First-principles data

Compound & Symmetry & System & observed & Functional & Result \\
\hline
LuIn₃ & Pm3̄m & - & - & WC & density of electronic states g(E) within roughly 0.2 eV on either side of the Fermi level 0.419 states/eV per atom \\
ZnNi2O4 & Imma & - & - & PBEsol & net magnetization 0.1 μB/atom \\
Ta2O5 & Pmmn & +0.75% biaxial strain in the (010) plane & - & PBE & electron effective mass m* 0.49 mₑ \\
CoBr2 & - & sheet, -1.5% biaxial strain in its plane & - & PBE & net magnetization 1.0 μB/atom \\
LuAlO₃ & C2/m & - & - & PBE & E_form -3.1 eV/atom \\
AlB5As6 & Amm2 & - & - & PBE+D3(BJ) & hole effective mass mh* harmonically averaged over directions 0.467 mₑ \\
zinc-blende GaN & - & uniaxial strain ε = +1.5% along [111] & unstrained GaN (zincblende, F-43m): band gap = 3.23 eV (298 K) & PBEsol & theoretical energy band gap 1.4 eV \\
La2NP & R-3m & -4.5% biaxial strain in the (0001) plane, other dimensions held & - & PBEsol & average Fermi velocity 3.503 10⁵ m/s \\